DFT results

| compound | space group | case | method | remark | result |
|---|---|---|---|---|---|
| PbI2 | Cmc21 | - | r2SCAN+rVV10 | - | highest zone-center phonon frequency of the computed cell 126.9 1/cm |
| rhombohedral ZnInPTe | No. 160 | - | MACE-MPA-0+D3(BJ) (machine-learned potential) | - | highest zone-center phonon frequency of the computed cell 328.2 1/cm |
| Zn2GeSiAs4 | I-4 | - | GGA-PBEsol | - | elastic stiffness coefficient c33 108.4 GPa; elastic stiffness coefficient c44 55.07 GPa; ν (Hill average) 0.254; polycrystalline longitudinal sound velocity 5.032 km/s; isotropic aggregate V_S 2.890 km/s; elastic Debye temperature θ_D 342.0 K |
| rhombohedral Cs2Pb2O3 | No. 166 | - | r²SCAN | - | directional harmonic mean hole mass ⟨1/m_h*⟩⁻¹ 0.345 m_e |
| Ba2LaTaO6 | R-3 | +0.8% uniaxial strain along [1-100] | GGA-PBEsol | doubtful: the cells may differ in a second way, such as a distortion that only some of them made, so their differences needn't come from the stated change | calculated bandgap 3.58 eV |
| orthorhombic Mg2PtO4 | No. 55 | - | r²SCAN | - | conduction-band effective mass 0.84 m_e |
| trigonal KHf2N3 | No. 164 | - | DSH | - | calculated smallest valence-to-conduction band gap at the same k-point 3.900 eV |
| PtTeBr2 | P21/m | on the lattice of PtTeCl2 | GW (G0W0 from PBE) | - | calculated bandgap 1.65 eV |